First-principles data

[GGA-PBE] Cd2Zn2HfSrSb4 (P2/m) (remark: doubtful: it includes the strain energy of another functional's geometry): energy of mixing from SrHfZn4Sb4 and SrHfCd4Sb4 in the P2/m structure = 5.308 meV/atom